DFT results

SiO2, recoiling O atom, α-quartz structure, bonded to 2 Si, 180-atom cell at 0 K, kicked about 3° off the line of one of its bonds, away from that neighbour, 43° from pointing at a bonded neighbour, 109° from the c axis, on a line that passes 1.1 Å from the Si atom 1.2 Å ahead, one trajectory after a recoil of 18.8 eV / r2SCAN molecular dynamics / PKA displacement magnitude Δr(t = 2.99 fs) 0.43 Å / PKA displacement magnitude Δr(t = 3.74 fs) 0.53 Å / PKA displacement magnitude Δr(t = 6.16 fs) 0.80 Å / PKA displacement magnitude Δr(t = 9.03 fs) 1.07 Å / PKA displacement magnitude Δr(t = 12.18 fs) 1.34 Å / PKA displacement magnitude Δr(t = 19.38 fs) 1.84 Å
ZnInGaO4 in R3m, W dopant on a Ga site / HSE06 (remark: a further charge may be stable) / upper limit of the stable charge-state range 3 e / lower limit of the stable charge states 0.00 e